We ran r2SCAN meta-GGA on single Cl atom adsorbed on the fcc Rh(111) surface in each periodic cell (in-plane cell area 100 Å²) and found that its mean Rh-Cl nearest-neighbour distance for bonds between added atoms and the substrate is 2.43 angstrom.